First-principles data

We ran r2SCAN with spin–orbit coupling on C7H6ClNO4S in P-1 and found that its r2SCAN band gap with spin-orbit coupling is 2.93 eV.